First-principles data

LiInTe2 [P-4m2] was studied in WC, where its mean electron effective mass equals 0.12 electron masses.

Within GGA-PBE, a two-dimensional structure of CuAlI4 (in-plane ε_xx = ε_yy = -0.5%) is found to have a mean electron effective mass of 0.62 electron masses.

YAlO3 (yttrium monoaluminate) [Imma] ((001)-plane biaxial strain: +2%) was studied in GGA-PBE, where its mean electron effective mass equals 0.81 electron masses.

Within r²SCAN, YSc2InN4 [P2/m] (+1% uniaxial strain along [001]) is found to have a mean electron effective mass of 0.33 electron masses.

Within GGA-PBE, Mg4ZrN4 [P-43m] (+1% biaxial strain in the (001) plane) is found to have a mean electron effective mass of 0.38 electron masses.

K3Cu3As2 [R-3m] was studied in r²SCAN (remark: doubtful), where its mean electron effective mass equals 0.39 electron masses.

Mo2Se3Te [P3m1] ((0001)-plane biaxial strain: -0.75%) was studied in PBE+D3(BJ), where its mean electron effective mass equals 0.50 electron masses.

cubic perovskite potassium trifluoronickelate (+2.4% strain along the [110] axis, no transverse cell relaxation) was studied in GGA-PBE (remark: doubtful), where its mean electron effective mass equals 2.30 electron masses.

Pb2ZrSnO6 [R3m] was studied in LDA, where its mean electron effective mass equals 0.34 electron masses.

Within WC, TaNbV2O10 [Pm] ((100)-plane biaxial strain: +1%) is found to have a mean electron effective mass of 1.20 electron masses.

AuAlTi2O6 [Pmm2] (at 10 GPa) was studied in GGA-PBE (remark: doubtful), where its mean electron effective mass equals 1.54 electron masses.

BaCaSn2O6 [P4/mmm] was studied in GGA-PBE, where its mean electron effective mass equals 0.17 electron masses.

Within LDA, KScZr2O6 [Amm2] is found to have a mean electron effective mass of 1.55 electron masses.

Rb2AgSbO4 [P21/m] was studied in GGA-PBEsol, where its mean electron effective mass equals 0.44 electron masses.

Within GFN1-xTB (tight binding), Ge3Si7 [Cm] (+1.2% [100] uniaxial strain) is found to have a mean electron effective mass of 0.33 electron masses.

YInGaN3 [C2/m] (at 3 GPa) was studied in LAK, where its mean electron effective mass equals 0.17 electron masses.

Within PBE+D3(BJ), LaLuAl2O6 [Pmma] ((010)-plane biaxial strain: -3.6%) is found to have a mean electron effective mass of 0.63 electron masses.

Within r²SCAN, HfSnO4 [Pmma] ((100) in-plane biaxial strain of -4.5%, no out-of-plane cell relaxation) is found to have a mean electron effective mass of 0.69 electron masses.

Within LDA, B3 aluminum monophosphide (+3.6% [110] uniaxial strain) (remark: doubtful: the result may have an error that comes from the set-up or the analysis) is found to have a mean electron effective mass of 0.34 electron masses.

Within GGA-PBEsol, Lu2YAlO6 [I4/m] (constrained to the Lu2ScAlO6 lattice) is found to have a mean electron effective mass of 0.89 electron masses.

Within GGA-PBE, SrPbSc4O8 [Amm2] is found to have a mean electron effective mass of 0.89 electron masses.

cubic perovskite lead metastannate (+2% [001] uniaxial strain) was studied in GGA-PBEsol, where its mean electron effective mass equals 0.24 electron masses.

K2TeOF4 [Cmcm] was studied in PBE+D3, where its mean electron effective mass equals 1.52 electron masses.

Within GGA-PBE, TiO2 (titanium(IV) oxide) [Pbcn] (constrained to the SnO2 lattice) (remark: doubtful) is found to have a mean electron effective mass of 2.15 electron masses. As measured, unstrained TiO2 (anatase, I41/amd) has an electron mass of 1 m_e (approximate).

La2ScInO6 [P21/c] (+2.4% biaxial strain in the (001) plane) was studied in r²SCAN+SOC (remark: doubtful), where its mean electron effective mass equals 1.34 electron masses.

Within GGA-PBEsol, Y6ScInN8 [C2/m] is found to have a mean electron effective mass of 0.26 electron masses.

Within AM05, ZrSn3S8 [R-3m] (+0.8% [0001] uniaxial strain) is found to have a mean electron effective mass of 0.48 electron masses.

Within AM05, TiSi2O6 [C222] (remark: doubtful) is found to have a mean electron effective mass of 3.32 electron masses.

Within LDA+U, ZnCl2 [R-3m] is found to have a mean electron effective mass of 0.34 electron masses.

BaSr2Zr3O9 [P-3m1] was studied in GGA-PBEsol, where its mean electron effective mass equals 0.50 electron masses.

willemite-II trisilicon tetranitride was studied in GFN1-xTB (tight binding), where its mean electron effective mass equals 0.76 electron masses. Experiment gives Si3N4 (amorphous) an electron mass of 0.5 m_e (film, approximate value).

Within GGA-PBE, ZnSb2TiS6 [R3] is found to have a mean electron effective mass of 0.72 electron masses.